Computed values

At the r2SCAN+rVV10 level, one S adatom on a bare (010)-oriented NiSi surface (Pnma cell with its shortest axis along b) (remark: probably depends on the cell's size; the thin slab distorts; the surface is metastable, as it has a lower form) shows an adatom–Si bond length (shortest) at the most stable site of 2.21 Å, a vertical distance above the outermost atom of the clean surface, at the minimum-energy site of 1.39 Å, a Bader charge at the preferred adsorption site of -1.16 e and an abs(m_s) of the adatom from Hirshfeld partitioning, lowest-energy adsorption site of 0.00 μ_B.